Formula  Space group  System  Theory  r2SCAN work of adhesion to Pt(111) [J/m²]
zinc oxide Zn20O19  Pm  partner: Pt(111)  r²SCAN  1.35